CaLaAgS3 [P21/m] / DFT (r2SCAN) (remark: doubtful) / harmonic average of the effective mass of holes over crystal directions: 1.103 m0